Calculated properties

EAM (force field) run on CuAl (space group Pm-3m), on the lattice of NiAl finished: modulus of rigidity (Hill average) = 24.93 GPa, Hill-averaged Young's modulus = 67.11 GPa, second-order elastic constant C11 = 77.83 GPa, second-order elastic constant C12 = 70.00 GPa, second-order elastic constant C44 = 65.52 GPa, Poisson's ratio (Voigt–Reuss–Hill average) = 0.346; vs experiment: unstrained CuAl (body-centred orthorhombic): Young's modulus = 138 GPa
DFT (PBEsol) run on CsCl-type AlRh finished: modulus of rigidity (Hill average) = 96.05 GPa, Hill-averaged Young's modulus = 249.9 GPa, second-order elastic constant C11 = 305.6 GPa, second-order elastic constant C12 = 160.7 GPa, second-order elastic constant C44 = 116.0 GPa, directionally averaged bare plasma frequency = 4.913 eV
PET-OMat-S (machine-learned potential) run on LiGd2ZnIn2 (space group P-6m2) finished: modulus of rigidity (Hill average) = 26.34 GPa, Hill-averaged Young's modulus = 66.24 GPa, second-order elastic constant C11 = 97.24 GPa, second-order elastic constant C12 = 27.76 GPa, second-order elastic constant C13 = 32.28 GPa, second-order elastic constant C33 = 49.62 GPa
DFT (PBEsol) run on niobium diarsenide (space group C2/m), started as C2 finished: modulus of rigidity (Hill average) = 98.71 GPa, Hill-averaged Young's modulus = 239.7 GPa, energy per atom referenced to the C2/m structure = 0.00 meV atom⁻¹
r2SCAN meta-GGA run on rock salt germanium(II) sulfide finished: modulus of rigidity (Hill average) = 51.87 GPa, Hill-averaged Young's modulus = 124.1 GPa, second-order elastic constant C11 = 183.5 GPa, second-order elastic constant C12 = 10.32 GPa, second-order elastic constant C44 = 36.31 GPa, Poisson's ratio (Voigt–Reuss–Hill average) = 0.196
GFN1-xTB (tight binding) run on zinc blende gallium(III) arsenide finished: modulus of rigidity (Hill average) = 29.64 GPa, Hill-averaged Young's modulus = 75.58 GPa, second-order elastic constant C11 = 83.77 GPa, second-order elastic constant C12 = 42.11 GPa, second-order elastic constant C44 = 37.54 GPa, Poisson's ratio (Voigt–Reuss–Hill average) = 0.275; vs experiment: shear modulus = 46.6 GPa, Young's modulus = 119 GPa (single crystal), C11 = 118.77 GPa (β-ZnS type, single crystal, 298 K), C12 = 53.4 GPa (300 K), C44 = 59.6 GPa (zincblende), Poisson's ratio = 0.29 (sphalerite)
MACE-MPA-0 (machine-learned potential) run on Ni4SnSi3 (space group R3) finished: modulus of rigidity (Hill average) = 25.34 GPa, Hill-averaged Young's modulus = 71.67 GPa, second-order elastic constant C11 = 210.6 GPa, second-order elastic constant C12 = 112.5 GPa, second-order elastic constant C13 = 104.5 GPa, second-order elastic constant C33 = 188.3 GPa
PET-OMAD-S (machine-learned potential) run on InGa2AlSb4 (space group Pmm2) finished: modulus of rigidity (Hill average) = 24.24 GPa, Hill-averaged Young's modulus = 61.98 GPa, Poisson's ratio (Voigt–Reuss–Hill average) = 0.278, Vickers hardness predicted by an empirical model = 3.660 GPa, polycrystalline longitudinal sound velocity = 3.861 km s⁻¹, aggregate shear-wave velocity VS = 2.140 km s⁻¹
rigid-ion Morse (force field) run on titanium orthosilicate (space group P2) finished: modulus of rigidity (Hill average) = 23.58 GPa, Hill-averaged Young's modulus = 49.54 GPa, Poisson's ratio (Voigt–Reuss–Hill average) = 0.051, polycrystalline longitudinal sound velocity = 4.471 km s⁻¹, aggregate shear-wave velocity VS = 3.076 km s⁻¹, θD from elastic constants = 399.5 K
MACE-MPA-0 (machine-learned potential) run on In3P2Sb (space group I-4m2), on the lattice of In3As2Sb finished: modulus of rigidity (Hill average) = 21.34 GPa, Hill-averaged Young's modulus = 54.19 GPa, second-order elastic constant C11 = 72.33 GPa, second-order elastic constant C12 = 17.15 GPa, second-order elastic constant C13 = 29.26 GPa, second-order elastic constant C33 = 57.34 GPa
SevenNet-l3i5 (machine-learned potential) run on IrCoSi4 (space group P4/mmm) (remark: doubtful: it relaxed to a cell whose proportions differ from the given one's by over 8%) finished: modulus of rigidity (Hill average) = 32.70 GPa, Hill-averaged Young's modulus = 91.84 GPa, second-order elastic constant C11 = 172.5 GPa, second-order elastic constant C12 = 147.4 GPa, second-order elastic constant C13 = 150.2 GPa, second-order elastic constant C33 = 214.9 GPa
PET-MAD-S 1.6 (machine-learned potential) run on Nb2S5 (space group Pbam) finished: modulus of rigidity (Hill average) = 9.95 GPa, Hill-averaged Young's modulus = 24.60 GPa, energy per atom referenced to the Cmmm structure = -22.05 meV atom⁻¹
PET-OMat-S (machine-learned potential) run on Sn4GeSTe4 (space group R3m) finished: modulus of rigidity (Hill average) = 11.69 GPa, Hill-averaged Young's modulus = 30.81 GPa, second-order elastic constant C11 = 55.48 GPa, second-order elastic constant C12 = 21.64 GPa, second-order elastic constant C13 = 20.84 GPa, second-order elastic constant C33 = 29.76 GPa
r2SCAN+D3(BJ)-ATM run on InBNP (space group P3m1) finished: modulus of rigidity (Hill average) = 80.10 GPa, Hill-averaged Young's modulus = 201.9 GPa, second-order elastic constant C11 = 259.4 GPa, second-order elastic constant C12 = 70.79 GPa, second-order elastic constant C13 = 57.43 GPa, second-order elastic constant C33 = 388.4 GPa
PET-OMAD-S (machine-learned potential) run on In2Ga2N3As (space group Cm) finished: modulus of rigidity (Hill average) = 46.97 GPa, Hill-averaged Young's modulus = 122.2 GPa
MACE-MPA-0 (machine-learned potential) run on barium dihydride (space group Pnma) finished: modulus of rigidity (Hill average) = 16.86 GPa, Hill-averaged Young's modulus = 43.72 GPa, Poisson's ratio (Voigt–Reuss–Hill average) = 0.296, polycrystalline longitudinal sound velocity = 3.721 km s⁻¹, aggregate shear-wave velocity VS = 2.002 km s⁻¹, θD from elastic constants = 252.4 K